At the PBEsol level, the CdGa₄Bi₄S (010) surface (space group R3m) (thickness t = 8.9 Å) shows a surface energy γ of 0.35 J m⁻².
According to r2SCAN+D3(BJ)-ATM, TaV3Ga2C2 (space group P3m1) has a density of states within about 0.2 eV of the Fermi energy of 0.544 states/eV per atom.
At the LDA level, CsUTiTe₅ (space group Pmma) shows a density of states within about 0.4 eV of the Fermi energy of 1.058 states/eV per atom, a DOS spin polarization near EF of 59.27 % and a largest atomic spin magnetic moment of 1.590 μ_B.
At the MACE-MPA-0 (machine-learned potential) level, the (11-20) surface of Ti2V2CN3 (space group R-3m) (7.4 Å film) shows a surface energy γ of 2.18 J m⁻².
At the BEEF-vdW level, the UOs₂ (10-10) surface (space group P6₃/mmc) (thickness t = 4.7 Å) shows a density of states within about 0.2 eV of the Fermi energy of 2.087 states/eV per atom.
According to PET-OMat-S (machine-learned potential), Sc₂Ni₂BiSb (space group R3m) has a formation energy per atom of -0.74 eV per atom.
At the HSE12 level, a Ti dopant on a Hf site (TiHf) in HfRuNiZn (space group Pmmm) (25% Ti doping) shows a density of states within about 0.4 eV of the Fermi energy of 0.157 states/eV per atom.
According to N12, the (10-10) surface of Ca4RhAu3 (space group R-3m) (7.2 Å film) (remark: doubtful: it includes the strain energy of another functional's geometry) has a surface energy γ of 0.81 J m⁻².
According to LDA, the K₂IrBr₆ (001) surface (space group C2/m) (thickness t = 17.8 Å) (remark: doubtful: it includes the strain energy of another functional's geometry) has a surface energy γ of 0.19 J m⁻².
At the r2SCAN level, a neutral N monovacancy (VN) (site 1 of 3) in LaCoN₃ (space group C2/m) (30-atom cell, chemical potentials of the pure elements) shows an E_f of 1.84 eV.
According to HSEsol, Pb substituting for Sc in a sheet of ScPS4 (1 in 6) has a theoretical max. energy gap near EF of 2.102 eV, a theoretical electronic gap between occupied and empty levels of 0.649 eV, a total spin magnetic moment of the cell of 1 μ_B and a largest atomic spin magnetic moment of 0.154 μ_B.
According to r2SCAN, a neutral Al vacancy (site 5 of 5) in Ti3Ru8Al5 (space group I4mm) (32-atom cell) has a density of states within about 0.4 eV of the Fermi energy of 0.746 states/eV per atom.